Simulation summary

Within r2SCAN+rVV10, an unsupported 6-cation-layer Hf0.5Zr0.5O2 (100) slab cleaved from the antipolar Pbca phase (indexed on a 10.0 × 5.2 × 5.1 Å cell, Hf and Zr in alternate planes, at -3% biaxial strain, bare) (remark: not checked against measurements; it may have no barrier to the lower form; only metastable) is found to have a mean d(M–O_2c) at the surface of 2.01 Å, a ⟨q_Bader⟩ of surface O_2c of -1.27 e, a mean d(M–O_3c) at the surface of 2.08 Å, a ⟨q_Bader⟩ of surface O_3c of -1.31 e, a mean d(M–O_4c) at the surface of 2.21 Å and a ⟨q_Bader⟩ of surface O_4c of -1.33 e.
Within r2SCAN+rVV10, a freestanding ZrO2 membrane with (110) faces and 5 cation layers, derived from the monoclinic P21/c polymorph (bare) (remark: not checked against measurements) is found to have an average M–O_2c bond length at the higher-vacuum-level surface of 2.02 Å, a mean net atomic charge from Bader analysis for oxygen bonded to 2 cations at the surface with the higher vacuum energy level of -1.26 e, an average M–O_3c bond length at the higher-vacuum-level surface of 2.18 Å and a mean net atomic charge from Bader analysis for oxygen bonded to 3 cations at the surface with the higher vacuum energy level of -1.34 e.
a freestanding HfO2 membrane with (111) faces and 5 cation layers, derived from the monoclinic P21/c polymorph (in-plane lattice relaxed, with areas as cut, bare) was studied in r2SCAN+rVV10 (remark: not checked against measurements), where its mean d(M–O_2c) at the surface equals 1.98 Å, its ⟨q_Bader⟩ of surface O_2c equals -1.26 e, its mean d(M–O_3c) at the surface equals 2.13 Å, its ⟨q_Bader⟩ of surface O_3c equals -1.33 e, its mean d(M–O_4c) at the surface equals 2.19 Å and its ⟨q_Bader⟩ of surface O_4c equals -1.34 e.